First-principles data

Q: What does GGA-PBEsol give for trigonal SrCaSi (P31m, no. 157)?
A: The lattice constant a is 7.973 Å and the c lattice constant is 4.789 Å.

Task: estimate the r²SCAN result for an isolated sheet of monoclinic Mo₄ReS₉Te (Cm, no. 8) (1-layer-thick film).
Answer: D(E) averaged from about 0.2 eV below to about 0.2 eV above EF 0.289 states/eV per atom, spin polarisation in the vicinity of the Fermi level 7.88 % and maximum site-projected spin moment 0.428 μB

Task: estimate the GGA-PBEsol result for CdZn3Se3Te (P3m1).
Answer: elastic stiffness coefficient c44 17.43 GPa, isotropic Poisson ratio (VRH) 0.331, longitudinal sound speed in the polycrystalline material 3.865 km/s, polycrystalline shear wave velocity 1.944 km/s and Debye temperature from elastic wave velocities 221.8 K

Task: estimate the r²SCAN result for Rb5CuSb2 (R-3m).
Answer: B0 16 GPa